crystal & space group & theory & result \\
\hline
IrRuZrY & No. 216 & r²SCAN & mean Bader basin volume (Y) 13.0 Å³; mean Bader basin volume (Zr) 13.5 Å³; mean Bader basin volume (Ru) 22.0 Å³; mean Bader basin volume (Ir) 25.6 Å³ \\
Sc2CoAl4Ge2 & I4/mmm & r²SCAN & permittivity at 633 nm (ε1) 7.0; permittivity at 633 nm (ε2) 17 \\
SrPt2CuSi2 & P-3m1 & r²SCAN & permittivity at 633 nm (ε1) -3.1; permittivity at 633 nm (ε2) 7.6 \\
C8H8ClN3O5Ru & No. 2 & r2SCAN+rVV10 & energy above hull 246 meV/atom; cohesive energy 4.93 eV/atom; density 2.13 g/cm³ \\